Mg2ScAg (F-43m, no. 216) by r2SCAN+SOC -> heat of formation -0.15 eV per atom
Nb3Au (P4/mmm, no. 123) by DFT-PBEsol -> electronic density of states near the Fermi level (within about 0.2 eV) 0.932 states/eV per atom, average Fermi velocity 3.673 10⁵ m/s, isotropic shear modulus μ (Hill approximation) 54.16 GPa, E_VRH 148.5 GPa, elastic tensor component C11 261.4 GPa, elastic tensor component C12 169.1 GPa
cadmium metatantalate (CdTa2O6) (Imm2, no. 44), fixed ZnTa2O6 cell by DFT-HSE06 -> mean nearest-neighbour distance 1.947 Å, mean distance between the cadmium site and the 5 closest atoms 2.232 Å
Nb5Pb (Cmmm, no. 65) by MACE-MPA-0 (machine-learned potential) (remark: without LO-TO splitting) -> highest Γ-point phonon frequency 198 cm^-1
Ba2SbZnN (P4/mmm) by SevenNet-l3i5 (machine-learned potential) -> compression modulus 36 GPa
IrCo2Al2Ga (I4/mmm, no. 139) by SevenNet-l3i5 (machine-learned potential) -> isotropic shear modulus μ (Hill approximation) 64.58 GPa, E_VRH 174.1 GPa, frequency of the highest optical mode at Γ in the computed cell 337.7 cm^-1, mixing energy relative to IrCo2Al3 and IrCo2Ga3 in the P4/mmm structure 11.37 meV per atom, ν_VRH 0.348, isotropic aggregate VP 5.372 km/s
ZrVAs2 (P63mc) by TM (remark: not the ground state; doubtful: it includes the strain energy of another functional's geometry) -> heat of formation -0.79 eV per atom
PdNiSn2 (P4/mmm, no. 123) by PET-OMat-S (machine-learned potential) (remark: without LO-TO splitting) -> highest Γ-point phonon frequency 150 cm^-1
Ti2Ni (I4/mmm), +2.4% biaxial strain in the (001) plane by DFT-r2SCAN -> lowest zone-center optical phonon frequency (negative if imaginary) 165.5 cm^-1
Mg2ScNbO6 (C2/m) by HSE06+BSE -> index of refraction at 589 nm (excitons included) 2.281
VSi3C4 (Cm, no. 8) by r2SCAN+D3(BJ)-ATM -> average volume per atom 10.7 Å³ per atom
CdMg5S5Se (P3m1) by PET-OMAD-S (machine-learned potential) -> average volume per atom 23.5 Å³ per atom
HfTeSe (C2/m, no. 12) by PET-OMat-S (machine-learned potential) (remark: doubtful: it includes the strain energy of another functional's geometry) -> heat of formation -1.08 eV per atom
Ir4CuAl3 (P4/mmm, no. 123) by DFT-PBEsol (remark: without LO-TO splitting) -> highest Γ-point phonon frequency 428 cm^-1
SrZn2F6 (C2/m) by DFT-r2SCAN -> ⟨ε∞⟩ 2.150, directionally averaged long-wavelength refractive index 1.466
Cu2CrS4 (I-42m) by r2SCAN+rVV10 -> heat of formation -0.50 eV per atom
MgZrIrCo (F-43m, no. 216), (110)-plane biaxial strain: +1.5% by DFT-PBEsol -> lowest zone-center optical phonon frequency (negative if imaginary) 159.2 cm^-1
Cs3CuF6 (P-1, no. 2), pressure: 4 GPa by r2SCAN+D3(BJ)-ATM -> net magnetization 0.20 μB per atom
KInC2O6 (R-3, no. 148) by TM -> average volume per atom 13.2 Å³ per atom
Li3AgGe2O6 (P21, no. 4) by r2SCAN+D3(BJ) (remark: doubtful: the cell and its end members may not have kept one structure) -> mixing energy relative to Ag2GeO3 and Li2GeO3 in the P212121 structure 11.70 meV per atom
ordered CuInS0.5Se1.5 (C2, no. 5) by HISS+SOC -> calculated electronic band gap 1.43 eV [experiment: CuInS0.5Se1.5 (alloy, I-42d): band gap = 1.0 eV (film, spray pyrolysis)]
ordered HfSi0.25Ge0.75 (Pm, no. 6) by DFT-PBEsol -> heat of formation -0.77 eV per atom
cesium nitrite (CsNO2) (Imm2, no. 44) by DFT-PBEsol -> average volume per atom 24.9 Å³ per atom
Ti2NbC2 (C2/c, no. 15) by PET-OMat-S (machine-learned potential) -> lowest zone-center optical phonon frequency (negative if imaginary) 176.6 cm^-1